La2InO2 in I4/mmm, #139 by r²SCAN -> volume per atom 24.5 Å3/atom
V2PdLi in P4/mmm, #123 by HSEsol -> volume per atom 12.6 Å3/atom